Computed values

compound, symmetry, system, functional, result
Al4PAsSb2, "P3m1, no. 156", "(11-20) surface, 10.3 Å film", DFT (LDA), calculated band-gap energy 1.1 eV
Ba4ScNb3O12 (barium scandium niobium oxide), "Im-3m, no. 229", "B_i^×, 40-atom cell, from the pure elements", MACE-MPA-0 (machine-learned potential), E_form 4.5 eV
GeSi3C3Sn, "C2, no. 5", "Sn_Si^× (next to 2 C), 32-atom cell, from the pure elements", DFT (r2SCAN), E_form 2.2 eV
NiAu2In, -, "(100) film, about 8 Å thick ({110} on the underlying tetragonal axes), with Al for the outermost In", DFT-PBEsol, WF 4.9 eV
NbO2, P-1, -, hybrid DFT (HSE06), mean density of states in a window of roughly ±0.2 eV centred on EF 0.155 states/eV per atom
Zr-Ti-Ni compound ZrTi2Ni9, "R-3m, no. 166", -, DFT (r2SCAN), calculated band-gap energy 0.0 eV
LiO2Cl, -, 2D form, DFT (LDA), E_vac − E_CBM 0.9 eV
YAlN2 (yttrium aluminum nitride), "P-4m2, no. 115", "Cd_Al, 1 in 8", hybrid DFT (HSE06), calculated largest energy gap near the Fermi level 1.841 eV; calculated gap between the highest occupied and lowest unoccupied levels 0.000 eV